First-principles data

formula  system  method  remark  result
polar orthorhombic (Pca21) ZrO2 with La on 6.25% of the cation sites and Nb on 6.25% of the cation sites  (001) film at 0% biaxial strain, one quasi-random Zr28La2Nb2O64 cell, uniform polarization reversal through the tetragonal structure  r2SCAN+rVV10  -  mean travel of the anions relative to the cations 0.553 Å; effective charge of an anion over its travel -1.98 e
aqueous Si–Si hydrolysis of the silicon model cluster Si(SiH3)F2–SiH3  4 further explicit waters, in pure water, associative path  LC-ωPBE-D3(BJ)/SMD//B3LYP-D4  this method missed its lab check  Gibbs energy of the reactant complex relative to the separated reactants (25 °C) 26.5 kJ/mol; Gibbs energy of the first transition state relative to the separated reactants (Si-O forms and H transfer, 25 °C) 37.4 kJ/mol; Gibbs energy of the intermediate relative to the separated reactants (adduct, 25 °C) 26.0 kJ/mol; Gibbs energy of the second transition state relative to the separated reactants (Si-Si breaks and H transfer, 25 °C) 89.7 kJ/mol; Gibbs energy of the product complex relative to the separated reactants (25 °C) -93.3 kJ/mol
additional B atom in a-Ti60Ni40  in one cell, at the highest saddle of the easiest endless path, with nearby atoms Ni 1.90, Ni 1.92, Ti 2.19, Ti 2.31, Ti 2.40, Ti 2.41 Å away, without zero-point energy  PBEsol on rescaled r2SCAN geometries  not checked against measurements; a site's energy may be too low, if the glass itself settled; a most stable site has a host atom moved to another place, and a lower one may have been missed; a learned potential made the glass  activation energy of diffusion 1.65 eV
In-Ga-Zn oxide (amorphous, 10:1:1 metal atomic ratio)  O atom (bonded to 3 In and 1 Ga; 3.93 Å from the defect) at an O vacancy with one H 2.6 Å away (charge -1; as H on metal; the missing O was bonded to 3 In; the metals nearest to the vacant site are In at 1.9 Å, In at 2.2 Å, In at 2.3 Å, In at 2.9 Å and Zn at 3.2 Å)  r2SCAN  not checked against measurements; a learned potential made the glass; it may ionize in a larger cell; metals trap two of the electrons, and in HSE06 such forms are almost never as stable as charge +1; without the cell's charged background, about 0.2 eV higher per unit of positive charge; with the core hole its sign may differ  initial-state O 1s binding-energy shift (relative to its element's mean in the defect-free film) 0.41 eV; initial-state O 1s binding-energy shift (relative to the same atom without the defect) 0.06 eV
amorphous indium-gallium oxide (1:2 In:Ga)  O atom (bonded to 2 In and 2 Ga; to 1 In and 2 Ga without the defect; 2.00 Å from the defect) at an O vacancy with one H 3.6 Å away (charge -1; as H on metal; the missing O was bonded to 1 In and 2 Ga; the metals nearest to the vacant site are In at 1.5 Å, Ga at 1.7 Å, In at 2.5 Å, Ga at 3.0 Å and Ga at 3.3 Å)  LAK on r2SCAN geometries  such values missed their lab check; a learned potential made the glass; metals trap two of the electrons, and in HSE06 such forms are almost never as stable as charge +1  quadrupole coupling C_Q of ¹⁷O -2.91 MHz
interstitial H in amorphous In-W oxide (In:W = 5:1)  165-atom sample no. 6, Fermi level at the conduction band minimum, against ½H2  HSE06  a learned potential made the glass; not checked against measurements  formation energy at the most stable site (charge +1) -1.03 eV; formation energy at the most stable site (charge -1, counting only the hydride at -1) 0.42 eV
slab of Si(110) whose top-layer atoms are each capped with one H  etch step (*Si)(*SiH)2Si• + C2F6(g) → (*Si)(*SiH)2SiF + CF3(CF2)(g) (the dangling bond taking F from C2F6), 1.25 nm² cell  transition-state theory on HSE06-D3(BJ)//r2SCAN+rVV10 with a ωB97M-V cluster correction  r2SCAN+rVV10 missed its lab check on barriers; semilocal DFT tends to lower or remove radicals' barriers  log10 of the rate of crossing the barrier in s⁻¹ (from the gas at 1 Torr, per free site, 25 °C) -20.0; log10 of the rate of crossing the barrier in s⁻¹ (from the gas at 1 Torr, per free site, 250 °C) -10.4; log10 of the rate of crossing the barrier in s⁻¹ (from the gas at 1 Torr, per free site, 600 °C) -5.1; log10 of the rate constant of crossing the barrier in s⁻¹ (from the adsorbed state, 25 °C) -10.8; log10 of the rate constant of crossing the barrier in s⁻¹ (from the adsorbed state, 250 °C) -0.6
Mg in place of one N atom 2.4 Å below the N-terminated ε-TaN(10-11) surface  Mg relaxes off the site  r2SCAN+rVV10 on rescaled rev-vdW-DF2 geometries  the same calculation in rev-vdW-DF2 missed its lab check on pure metals; metastable, as the impurity lies over 1 eV lower away from the site; reference state: metastable, as a structure with a displaced host atom lies over 1 eV lower  segregation energy (from the like site 4.8 Å deep, negative if this site is favored) -2.00 eV
Ir(111)/Pca2_1-Hf0.5Zr0.5O2(111)/Ir(111) junction in short circuit  6 cation planes thick, ordered alloy, fcc Ir strained to fit the film, abrupt single-domain model, polarization counted from cubic fluorite, with 1/2 O added and 1/2 H added for each outermost cation at its top interface, polarized toward the top interface  HSE06 band edges on the r2SCAN+rVV10 line-up  this method missed its lab check  electron barrier (interface that the polarization points away from) 2.66 eV; electron barrier (interface that the polarization points toward) 3.36 eV; hole barrier (interface that the polarization points away from) 3.09 eV; hole barrier (interface that the polarization points toward) 2.40 eV
SiH3CH3* ⟶ SiH2CH3* + H* on a 7.6 nm⁻² F-precovered, Si-terminated PtSi(011) surface (b < a < c)  1.58 nm² cell  rev-vdW-DF2  the layer has a lower arrangement that the search missed; the saddle has no imaginary mode on a rigid slab; the surface itself rearranges; counts from the reactant's rearranged layer; the top may be too high, as its layer is in a higher form than the reactant's; may include a further rebuilding of the surface  Si-H distance in the transition state (breaking bond) 2.37 Å; net Bader charge on the adsorbate in the transition state 0.53 e; zero-point correction to the forward barrier -0.03 eV
gaseous Mo(CO)4(N2)  name: tetracarbonyl(dinitrogen)molybdenum  binary-encounter-Bethe (BEB) theory on G0W0 levels//ωB97X-D3(BJ)  not checked against measurements  electron-impact ionization rate coefficient (Maxwellian electrons, kT = 2 eV) 1e-15 m³/s; electron-impact ionization rate coefficient (Maxwellian electrons, kT = 3 eV) 5.9e-15 m³/s; electron-impact ionization rate coefficient (Maxwellian electrons, kT = 5 eV) 3e-14 m³/s; electron-impact ionization rate coefficient (Maxwellian electrons, kT = 10 eV) 1.4e-13 m³/s
hydroxylated (0001) face of La2O3 in the hexagonal phase with an areal density of 10.0 OH per nm²  band of the bend of OH bonded to three La (mixed with the bend of OH bonded to two La; the 3rd highest in wavenumber of 3 such; 5 modes per cell) at the reacting site before the step O-H* + MoO2Cl2 → O-MoO2Cl* + HCl, 1.2 nm² cell  r2SCAN+rVV10  not checked against measurements; one of several forms of this termination; less sure, as it couples to atoms that were held  infrared intensity (per cell, field normal to the surface) 21 km/mol